With DFT (r2SCAN), we obtain for oxygen vacancy in amorphous In–Ga–Zn–O (In:Ga:Zn = 2:1:3) (average of O sites with first-shell composition In1Ga2) (remark: a learned potential made the glass; not checked against measurements) a site energy relative to the O-site mean in charge state +2 of 0.13 eV.
Calculations on H_i in a-In-Ga-Zn-O (In:Ga:Zn = 1:1:4) (mean for O sites with a first coordination shell of 1 In, 1 Ga and 1 Zn) with DFT (r2SCAN) (remark: a learned potential made the glass; not checked against measurements) yield a site energy relative to the O-site mean in charge state +1 of -0.12 eV.
With DFT (r2SCAN), we obtain for oxygen vacancy, amorphous InGaZnO4, 270 K/ps cooling (average of O sites with first-shell composition In1Zn2) (remark: a learned potential made the glass; not checked against measurements) a site energy relative to the O-site mean in charge state +2 of -0.47 eV.
Calculations on missing oxygen atom in amorphous In-Zn oxide with an In-to-Zn atomic ratio of 1:2 (average of O sites with first-shell composition In3Zn2) with DFT (r2SCAN) (remark: a learned potential made the glass; not checked against measurements) yield a site energy relative to the O-site mean in charge state +2 of -0.18 eV.
Calculations on missing oxygen atom in amorphous In-Zn oxide with an In-to-Zn atomic ratio of 1:1 (average of O sites with first-shell composition In1Zn3) with DFT (r2SCAN) (remark: a learned potential made the glass; not checked against measurements) yield a site energy relative to the O-site mean in charge state +2 of 0.01 eV.
Calculations on H_i in a-In-Ga-Zn-O (In:Ga:Zn = 2:3:1) (average of O sites with first-shell composition In3Zn1) with DFT (r2SCAN) (remark: a learned potential made the glass; not checked against measurements) yield a site energy relative to the O-site mean in charge state +1 of 0.13 eV.
Calculations on oxygen vacancy in amorphous In–Ga–Zn–O (In:Ga:Zn = 3:1:1) (average of O sites with first-shell composition In2Zn1) with DFT (r2SCAN) (remark: a learned potential made the glass; not checked against measurements) yield a site energy relative to the O-site mean in charge state +2 of -0.10 eV.
With DFT (r2SCAN), we obtain for H_i in a-In-Ga-Zn-O (In:Ga:Zn = 2:1:1) (mean for O sites with a first coordination shell of 1 In, 2 Ga and 1 Zn) (remark: a learned potential made the glass; not checked against measurements) a site energy relative to the O-site mean in charge state +1 of 0.30 eV.
Calculations on interstitial H in non-crystalline Ga-Zn oxide of metal ratio Ga:Zn = 5:1 (average of O sites with first-shell composition Ga1Zn2) with DFT (r2SCAN) (remark: a learned potential made the glass; not checked against measurements) yield a site energy relative to the O-site mean in charge state +1 of -0.46 eV.
With DFT (r2SCAN), we obtain for interstitial H in amorphous In-Ga-Zn oxide (In:Ga:Zn = 4:1:1) (mean over O sites bonded to 3 In + 1 Ga) (remark: a learned potential made the glass; not checked against measurements) a site energy relative to the O-site mean in charge state +1 of 0.17 eV.
Calculations on missing oxygen atom in amorphous In-Ga oxide with an In-to-Ga atomic ratio of 1:5 (average of O sites with first-shell composition In1Ga2) with DFT (r2SCAN) (remark: a learned potential made the glass; not checked against measurements) yield a site energy relative to the O-site mean in charge state +2 of 0.08 eV.
With DFT (r2SCAN), we obtain for interstitial H in amorphous In-Ga-Zn oxide (In:Ga:Zn = 1:3:2) (mean over O sites bonded to 1 In + 1 Ga + 2 Zn) (remark: a learned potential made the glass; not checked against measurements) a site energy relative to the O-site mean in charge state +1 of 0.08 eV.
With DFT (r2SCAN), we obtain for missing oxygen atom in amorphous In-Ga oxide with an In-to-Ga atomic ratio of 1:1 (average of O sites with first-shell composition In2Ga2) (remark: a learned potential made the glass; not checked against measurements) a site energy relative to the O-site mean in charge state +2 of -0.14 eV.
With DFT (r2SCAN), we obtain for oxygen vacancy in amorphous In–Ga–Zn–O (In:Ga:Zn = 1:1:2) (average of O sites with first-shell composition In1Zn2) (remark: a learned potential made the glass; not checked against measurements) a site energy relative to the O-site mean in charge state +2 of -0.33 eV.
Calculations on H_i in a-In-Ga-Zn-O (In:Ga:Zn = 5:1:6) (average of O sites with first-shell composition In2Ga1) with DFT (r2SCAN) (remark: a learned potential made the glass; not checked against measurements) yield a site energy relative to the O-site mean in charge state +1 of -0.02 eV.
Calculations on H_i in a-In-Ga-Zn-O (In:Ga:Zn = 2:2:1) (mean for O sites with a first coordination shell of 1 In, 1 Ga and 1 Zn) with DFT (r2SCAN) (remark: a learned potential made the glass; not checked against measurements) yield a site energy relative to the O-site mean in charge state +1 of -0.19 eV.